DFT results

magnesite (magnesium carbonate); rev-vdW-DF2; calculated density: 2.97 g/cm^3; E_hull (compound itself excluded from the hull): -156 meV/atom [measured: density 2.96 g/cm³ (hexagonal, 293 K)]
Be3SiO5 (space group P21); r²SCAN; bulk modulus B0: 159 GPa
tetragonal chalcocite (cuprous sulfide); r²SCAN; net magnetic moment μ: 0.00 Bohr magnetons per atom
HgAgBa3Sb3 (space group P-6); r²SCAN (remark: without spin-orbit coupling); calculated Eg: 0.14 eV
NbTiAgBaO6 (100) (space group F-43m); r²SCAN; surface energy per unit area: 0.96 J m-2
BeGeS2Cl2 (space group I-42d); r²SCAN; net magnetic moment μ: 0.00 Bohr magnetons per atom
CuNaO (space group I4/mmm), temperature: 300; Boltzmann equation in r²SCAN+U; average κ_lat (r2SCAN+U, 300 K): 5.35 W/m-K; lattice thermal conductivity along the least conductive direction at 300 K (BTE, r2SCAN+U): 5.30 W/m-K; r2SCAN+U Boltzmann-transport phonon thermal conductivity anisotropy factor (highest/lowest direction) at T = 300 K: 1.01; mean relative phonon linewidth at 300 K (BTE, r2SCAN+U): 1.70 %; κC/(κP + κC) at T = 300 K (r2SCAN+U phonon BTE): 5.00 %
RuLa3ON4 (space group I4/mcm); r²SCAN+rVV10, with independent particles; extinction coefficient k of the film at 248 nm: 1.43; film refractive index at 248 nm: 2.54
BiSn2Ga (space group I-42d); Boltzmann transport with scattering in proportion to the density of states (r²SCAN's bands fitted to HSE06's, with spin-orbit coupling); thermopower of the undoped material at 300 K with DOS-proportional scattering: -19 μV/K; Seebeck coefficient α with DOS-proportional scattering at an n-type carrier density of 10²⁰ cm⁻³ and 300 K: -18 μV/K; Seebeck coefficient α at 300 K for 10²⁰ cm⁻³ hole doping with relaxation time τ ∝ 1/DOS: -11 μV/K
Zn4GeTe5 (space group P3m1), temperature: 300; Boltzmann equation in r²SCAN+rVV10; isotropic average of the lattice thermal conductivity tensor at 300 K (Boltzmann transport, r2SCAN meta-GGA): 4.19 W/m-K; vdW-corrected r2SCAN phonon thermal conductivity κph in the direction of poorest heat conduction at 300 K: 2.52 W/m-K; lattice thermal conductivity anisotropy κ_max/κ_min at 300 K (dispersion-corrected r2SCAN): 2; mean phonon Γ/ω (r2SCAN+vdW, 300 K): 1.4 %; r2SCAN BTE coherent share of κ_lat at 300 K: 2.44 %
Be6PN3 (space group Ia-3); a fit to the RPA's screening (on r²SCAN's bands); screening parameter: 1.38 Å⁻¹
Ga12Sc7Y9La3SbO48 (space group R3); r²SCAN; bulk modulus B0: 157 GPa
Nb2ReO3 (space group P4/mmm), (100) surface; r²SCAN; surface energy per unit area: 1.26 J m-2
Al2Zn7O14H14Br6F4 (space group P-1); r²SCAN+rVV10; atomic volume: 12.7 Å³ per atom
Al2SiO5 (space group Pmmn); r²SCAN; calculated density: 3.64 g/cm^3; E_hull (compound itself excluded from the hull): 31 meV/atom; cohesive energy per atom: 6.42 eV atom⁻¹ [measured: Al2SiO5 (andalusite, Pnnm): density 3145 kg/m³ (single crystal)]
Li2HfTiIr2GeSi (space group R3m), temperature: 900, bands: hse06, carriers: holes, doping: 19; phonons at Γ and the response to a field (r²SCAN); ε_static as supplied to AMSET: 28.0; effective energy of the polar optical phonons: 30 meV
Ni3BiK2O8 (space group P21/c); r²SCAN+U; modulus of rigidity: 31 GPa; Young's modulus of elasticity: 82 GPa
SnO2 (stannic oxide) (space group I4/m); r²SCAN+rVV10; modulus of rigidity: 33 GPa; Young's modulus of elasticity: 90 GPa [measured: SnO2 (P42/mnm): Young's modulus 263 GPa (298 K); SnO2 (rutile, P42/mnm): shear modulus 101.8 GPa]
chalcopyrite cadmium germanium diarsenide; r²SCAN+rVV10; net magnetic moment μ: 0.00 Bohr magnetons per atom
ZnSrSbH (space group R-3m); r²SCAN; E_f: -0.59 eV atom⁻¹
In2HgSe2 (space group P-3m1); r²SCAN+rVV10; calculated density: 6.45 g/cm^3; cohesive energy per atom: 2.76 eV atom⁻¹
HBO2 (metaboric acid) (space group P1); r²SCAN; high-frequency relative permittivity: 2.72; lowest Γ-point optical vibrational wavenumber: 98 cm⁻¹; highest Γ-point phonon frequency including LO–TO splitting: 3407 cm⁻¹
Be9CuMn4LuAs10 (space group Cm); r²SCAN; atomic volume: 16.0 Å³ per atom
filled skutterudite Ru4BaP12; r²SCAN; atomic volume: 15.8 Å³ per atom
Mg12Sc2N3 (space group R-3m); PBEsol; phonon contribution to the resistivity at T = 300 K along the best-conducting axis: 6.88 μΩ cm; electrical resistivity anisotropy ratio (max/min): 105.60; electron-phonon resistivity at 77 K in the Ziman approximation: 1.23 μΩ cm; temperature coefficient of the phonon-limited resistivity at 300 K: 0.382 % per K; electron mean free time in the Drude model at 300 K: 20.0 fs; unscreened plasma energy ħω_p calculated with the PBEsol functional: 4.88 eV
GeSbSe (space group P2221); r²SCAN+D4; net magnetic moment μ: 0.00 Bohr magnetons per atom
Au2Pd5O8 (110) (space group P21/c); r²SCAN (remark: may be polar); surface energy per unit area: 1.11 J m-2
ZnW2Nb2Ti2 (space group I4/mmm); r²SCAN; modulus of rigidity: 50 GPa; Young's modulus of elasticity: 138 GPa
V2Cu5O8 (space group P21/c); r²SCAN+U; E_f: -1.41 eV atom⁻¹
Ir2Ba3O9 (space group P63/mmc); r²SCAN; bulk modulus B0: 82 GPa
CdCu2GeO4 (space group P2/m); HSE06+D3; E_f: -1.04 eV atom⁻¹
Na3CaFe2(PO4)3 (space group C2/m); r²SCAN+U; calculated density: 3.46 g/cm^3; E_hull (compound itself excluded from the hull): 20 meV/atom